DFT results

## reaction Ir(C2H4)2(Cp)* + O* → Ir(cyclo[CCHCHCHCH])(C2H4)2* + OH* on Ir(211)
harmonic transition-state theory on RPBE//rev-vdW-DF2 results
remark: an adsorbate's ring lies on the surface, and has nearly left its metal; the barrier may be too low, as DFT didn't follow the whole path; the barrier may be far too high, as the path may not begin at the reactant's lowest pose
200 °C forward rate constant per site at unit coverages, log10(k/s⁻¹): -7.5
300 °C forward rate constant per site at unit coverages, log10(k/s⁻¹): -3.9
400 °C forward rate constant per site at unit coverages, log10(k/s⁻¹): -1.4
log10 of the reverse rate coefficient in s⁻¹ per surface site at 300 °C, for unit coverages of the reacting species: -7.5

## SiH(CH3)3(ads) → Si(CH3)3(ads) + H(ads) on Mo(110) at a (CH3)3CN precoverage of 2.9 nm⁻², cell cross-section 1.75 nm^2
harmonic transition-state theory on r2SCAN+rVV10//rev-vdW-DF2 results
remark: the same calculation in rev-vdW-DF2 missed its lab check on clean surfaces' barriers; the saddle is mainly another motion than the bond's breaking; may be too fast, as any rise to the separated fragments isn't counted
decadic logarithm of the forward rate coefficient in s⁻¹ at 200 °C: 7.0
decadic logarithm of the forward rate coefficient in s⁻¹ at 300 °C: 7.6
decadic logarithm of the forward rate coefficient in s⁻¹ at 400 °C: 8.0

## reaction Rh(EtCp)(cod)* → Rh(cyclo[CH2CH2CHCHCH2CHCHCH])(EtCp)* + H* on Rh(211), cod: 1,5-cyclooctadiene
harmonic transition-state theory on RPBE//rev-vdW-DF2 results
remark: an adsorbate's ring lies on the surface, and has nearly left its metal; the reactant is unbound in this method, so this means little
decadic logarithm of the forward rate coefficient in s⁻¹ at 200 °C: 8.9
decadic logarithm of the forward rate coefficient in s⁻¹ at 300 °C: 9.7
decadic logarithm of the forward rate coefficient in s⁻¹ at 400 °C: 10.2

## reaction Ru(PhEt)* → Ru(cyclo[C(CH2CH2)CHCHCHCHCH])* + H* on Ru(10-15) precovered with 13.3 O per nm², 1.35 nm² cell, PhEt: ethylbenzene
harmonic transition-state theory on r2SCAN+rVV10//rev-vdW-DF2 results
remark: the same calculation in rev-vdW-DF2 missed its lab check on clean surfaces' barriers; the surface itself rearranges; the search may have missed a lower arrangement of the layer
decadic logarithm of the forward rate coefficient in s⁻¹ at 200 °C: -10.4
decadic logarithm of the forward rate coefficient in s⁻¹ at 300 °C: -6.5
decadic logarithm of the forward rate coefficient in s⁻¹ at 400 °C: -3.8

## the reaction Ni(PF3)4* → Ni(PF3)3* + PF3* on Ni/Si-terminated NiSi(111) precovered with 2.6 H per nm², 1.54 nm² cell
harmonic transition-state theory on r2SCAN+rVV10//rev-vdW-DF2 results
remark: the same calculation in rev-vdW-DF2 missed its lab check on clean surfaces' barriers; may be too fast, as any rise to the separated fragments isn't counted
decadic logarithm of the forward rate coefficient in s⁻¹ at 200 °C: -1.5
decadic logarithm of the forward rate coefficient in s⁻¹ at 300 °C: 1.2
decadic logarithm of the forward rate coefficient in s⁻¹ at 400 °C: 3.1
log10 of the probability of reaction per impinging gas molecule at 300 °C, provided the layer does not block it: -10.9